Se2S in C2 by PBE+D3(BJ) (remark: doubtful: the cell and its end members may not have kept one structure) => enthalpy of mixing ΔH_mix with respect to pure P3221 selenium and P3221 sulfur 22.21 meV/atom